Simulation summary

| Crystal | Symmetry | Case | Functional | Remark | Result |
|---|---|---|---|---|---|
| alpha-cristobalite SiO₂ (101) surface carrying 4.9 × 10¹⁴ single silanols/cm² | - | band of the O-H stretch of OH bonded to Hf and Zr (one mode per cell) at the reacting site after the step Zr-O-H* + HfCl4 → Zr-O-HfCl3* + HCl (earlier: ZrCl4 binds at O-H and loses Cl as HCl, then H2O replaces the grafted group's Cl with OH, releasing HCl (three times)), simulation cell of 1.6 nm² | r2SCAN+rVV10 | such values missed their lab check in r2SCAN+rVV10; the product may have lower forms | ν̃_harm 3796 cm^-1; ν_anh (Morse estimate) 3608 cm^-1; harmonic frequency ω of the deuterated analog (D for H) 2764 cm^-1 |
| BH₃* → BH₂* + H* on Ir(211) already carrying 3.7 × 10¹⁴ B adatoms/cm² | - | A = 1.09 nm² | rev-vdW-DF2 | this method missed its lab check on clean surfaces' barriers; an adsorbed state may be short-lived; no saddle was found on the path; the top lies below the separated reactants or products | ΔE from the separately adsorbed products to the top of the proposed path -0.09 eV |
| amorphous In-Zn oxide (In:Zn = 1:3) | - | O atom (bonded to 2 In and 2 Zn; 3.21 Å from the defect) at an O vacancy with one H 2.2 Å away (charge -1; as H on metal; the missing O was bonded to 1 In and 3 Zn; the metals nearest to the vacant site are Zn at 1.6 Å, In at 1.9 Å, Zn at 2.1 Å, Zn at 2.2 Å and Zn at 3.2 Å) | HSE06 on r2SCAN geometries | such values missed their lab check; a learned potential made the glass; the structure isn't a minimum in HSE06; it may ionize in a larger cell; metals trap two of the electrons, and in HSE06 such forms are almost never as stable as charge +1 | C_Q(¹⁷O) -3.14 MHz |
| m-ZrO₂ | - | Ge-F pair (Ge_Zr–F_O), charge 0, spin 1/2, on the O site with 3 Zr at a mean 2.09 Å, about C1 symmetry, nucleus: Ge with 4 O at 1.83 to 2.23 Å, part of the defect and with the most spin | r2SCAN on HSE06 geometries | this charge is never the stable one | e²qQ/h of ⁷³Ge 32.8 MHz; Voronoi spin population of the atom 0.466 electrons |
| aluminum nitride (AlN) | - | Li-Hf pair (Li_Al–Hf_Al), charge 0, spin 1/2, about C1 symmetry, nucleus: Hf with 5 N at 1.97 to 2.81 Å, part of the defect, 4.45 Å from the atom with the most spin | hybrid DFT (HSE06) | the isotropic part lacks core polarization | isotropic component of the ¹⁷⁷Hf hyperfine tensor -0.42 MHz; ¹⁷⁷Hf dipolar HFC A_dip (A∥ = A_iso + 2A_dip) 0.37 MHz |
| gas-phase dissociative electron attachment e⁻ + ZnH(NHtBu) → Zn(NHtBu)⁻ + H | - | - | CCSD(T)//ωB97X-D3(BJ) | not checked against measurements | thermochemical threshold E_th(0 K) 2.19 eV |
| hydroxylated α-Al2O3(0001), with 15.3 bridging OH per nm² | - | band of the Si-O stretch of O bonded to two Al and Si (one mode per cell) at the reacting site after the step O-H* + Si(nPr)Cl3 → O-Si(nPr)Cl2* + HCl, 1.4 nm² cell | r2SCAN+rVV10 | not checked against measurements; the product may have lower forms | absolute IR intensity A per cell (E-field perpendicular to the surface) 140 km/mol |
| H-terminated Ge(110) | - | reaction GeH3SiH3(g) + H* → SiH3* + GeH4(g) (exchange with a surface group; the two bonds swap partners) at a surface Ge atom, surface supercell of 1.36 nm² | ωB97M-V//r2SCAN+rVV10 with a CCSD(T) cluster correction | not checked against measurements | E_a from the adsorbed state 2.58 eV; transition state energy with respect to the isolated reactants 2.30 eV; activation energy of the reverse reaction starting from the adsorbed products 2.77 eV; E_a,overall incl. desorption (largest energy increase from any state to a later one) 2.58 eV |
| SiC | F4̄3m, cubic | [100] tensile test at a constant confining pressure of 4 GPa, other stresses relaxed, stress and strain measured from the hydrostatically compressed state | DFT-PBEsol | - | σ_true at 1% tensile strain 3.28 GPa; σ_true at 2.5% tensile strain 8.40 GPa; σ_true at 5% tensile strain 17.4 GPa; σ_true at 7.5% tensile strain 26.8 GPa; σ_true at 10% tensile strain 36.3 GPa; σ_true at 12.5% tensile strain 45.8 GPa |
| AlP:Sn (F-43m, [Sn] = 1.5×10²¹ cm⁻³, 6.25% of the Al sublattice) | - | neutral dopants on a regular lattice, r2SCAN cell of the dopant-free crystal, SOC off | LAK on r2SCAN geometries | the same calculation in HSE06 missed its lab check | m*_opt (electrons) 0.536 m₀; bare plasma energy 1.98 eV |
| Si₂N₂O | Cmc2₁, orthorhombic | P-C pair (P_Si–C_N), most stable geometry for each charge state | DD-r2SCAN | the pair may not be bound; not checked against measurements | lowest principal value of the force dipole tensor at defect charge q = -2, Fermi level at the top of the valence band (positive when it dilates the crystal) 5.5 eV; second-largest principal value of the elastic dipole tensor P_ij at q = -2 with the Fermi level at the valence band edge (positive sign for expansion) 12.4 eV; highest principal component of the elastic dipole tensor, P_max (charge state -2, Fermi level at the valence band maximum, positive for expansion of the host) 21.6 eV |
| substitutional Rh on the Ti site in amorphous TiSi | - | averaged over sites | DFT (r2SCAN) | not checked against measurements; a learned potential made the glass; some hops don't start from their lowest state; some hops differ from the host atom's; sites were chosen for an easy hop of the host's atom | impurity–vacancy binding energy with a neighboring V_Ti (positive values mean attraction) -0.30 eV; vacancy-hop activation energy relative to Ti self-diffusion (migration barrier difference minus binding energy) 0.07 eV |
| fluorinated monoclinic HfO2(001), with 7.6 bridging F per nm² | - | surface Hf atom (bonded to 4 O and 2 F, and to O of the adsorbate; 1.0 Å below the adsorbate-free surface's top heavy atom) beside intact adsorbed H2O, coverage 0.95 per nm² | HSE06 ΔSCF on r2SCAN+rVV10 geometries | its lab check passed, but had no case like this; one of several forms of this termination; the surface is metastable, as it has a lower form; less sure for a transition metal in a compound | ΔBE(Hf 4f7/2) vs. the substrate peak 0.20 eV |
| dimerized Si(100) slab (2×1 reconstruction, one terminal H per dimer atom) | - | band of the symmetric Si-O stretch of O bonded to C and Si (mixed with the skeletal bend at CH bonded to two C; the lower in wavenumber of 2 such; one mode per cell) at the reacting site after the step Si-H* + SiPh(OMe)3 → Si-SiPh(OMe)2* + MeOH, simulation cell of 1.2 nm² | r2SCAN+rVV10 | the product may have lower forms | average length of the stretching bonds 1.642 Å; bond-projected interatomic force constant in Cartesian coordinates 24.1 eV/Å²; contrib. of named motion to band 29 % |
| bare Al(111) surface | - | ordered monolayer of the alcohol C10H5F17O (R-OH → RO* + ½ H2, R = 1H,1H,2H,2H-perfluorodecyl), 3.63 × 10¹⁴ molecules/cm², 1 per cell | rev-vdW-DF2 | not checked against measurements; a thicker slab binds a little more weakly | energy change per molecule on reaction of the gas with the uncoated surface (negative if energy is released) -1.69 eV; energy change per unit area on reaction of the gas with the uncoated surface (negative if energy is released) -6.1 eV/nm² |
| c-In₂O₃ | - | Mo-Mg pair (Mo_In–Mg_In), charge +1, spin 1/2, on the In site with 6 O at a mean 2.18 Å and the In site with 6 O at a mean 2.19 Å, about C1 symmetry, nucleus: Mg with 5 O at 2.04 to 2.18 Å, part of the defect, 3.45 Å from the atom with the most spin | PBEsol on HSE06 geometries | the isotropic part lacks core polarization | isotropic HFCC of magnesium-25 -0.20 MHz; anisotropic ²⁵Mg hyperfine coupling constant b (A∥ = a + 2b) -0.10 MHz |